Computed values

trigonal Mo1 Nb1 S1 Se3 [P3m1], As at the S position (AsS) (next to 3 Nb), 1/6 substitution by r2SCAN+D3(BJ) => lattice constant a 3.351 Å, lattice constant c 25.55 Å, mean distance from the doped site to its 3 nearest neighbours 2.549 Å, change in volume per atom 0.568 %
Al5PAs4 [R3m] by rev-vdW-DF2 (remark: doubtful: it includes the strain energy of another functional's geometry) => energy of formation -0.52 eV/atom
monoclinic Ge1 Si1 W1 [Cm], (010) surface plane, slab thickness = 6.9 Å by GGA-PBEsol => work function 4.41 eV
CoNiGeSi3 [R3m], Mn substituting for Ni, 1 in 4 by PET-OMat-S (machine-learned potential) => substitution energy 0.78 eV